Simulation summary

Compound & Symmetry & Method & Remark & Result \\
\hline
PtCo (201) surface & C2/m, #12 & r²SCAN & - & surface energy 1.9 J/m2 \\
perovskite-type Rh$_{3}$YB & - & r²SCAN & - & shear modulus 93 GPa; Young's modulus 240 GPa \\
Hf5C4N & Immm & r²SCAN & - & bulk modulus 253 GPa \\
NiBF$_{5}$ & I$\bar{4}$, #82 & r2SCAN+U & - & volume 11 Å³/atom \\
TaWSi & P-62m & r²SCAN & - & volume 15 Å³/atom \\
SnMgF$_{4}$ & Pnna, #52 & r²SCAN & - & magnetic moment 0.0 μB/atom \\
Cd$_{3}$MgSb$_{8}$Si$_{2}$Br$_{16}$ (10$\bar{1}$4) surface & P3m1, #156 & r2SCAN+rVV10 & may be polar & surface energy 0.2 J/m2 \\
GST-124 & R3m, #160 & r2SCAN+rVV10 & - & shear modulus 22 GPa; Young's modulus 53 GPa \\